cubic antiperovskite Ca₃BiN by DFT (r2SCAN) => ρ 4.89 g cm⁻³, energy above the convex hull of competing phases -124 meV per atom, cohesive energy 3.88 eV per atom
Na₃GeTaSi₃O₁₂ in Cc, no. 9 by DFT (r2SCAN) => ρ 4.09 g cm⁻³, energy above the convex hull of competing phases 39 meV per atom, cohesive energy 5.81 eV per atom
LiInO2 in I41/amd by DFT (r2SCAN) => formation energy -1.95 eV per atom
MoSi2-type Hf2Cu in I4/mmm by r²SCAN, from the optical spectrum => intraband plasma frequency 3.58 eV